DFT results

crystal, case, theory, remark, binding energy to a neighbouring Ni vacancy (positive if they attract) [eV]
K substituted at the Ni position in non-crystalline Ni50Ta50, mean over sites, r2SCAN, not checked against measurements; a learned potential made the glass; some hops differ from the host atom's; only 1 site gave a value; sites were chosen for an easy hop of the host's atom, 0.19